r2SCAN meta-GGA run on wurtzite AlN with 8.33% Gd on the cation sublattice, (0001) film at +3% biaxial strain, one quasi-random Al44Gd4N48 cell, single domain (remark: not checked against measurements) finished: piezoelectric constant e33 = 2.19 C/m², piezoelectric constant e31 = -0.45 C/m², piezoelectric constant e15 = -0.12 C/m², piezoelectric constant e31,f of a clamped film = -1.32 C/m²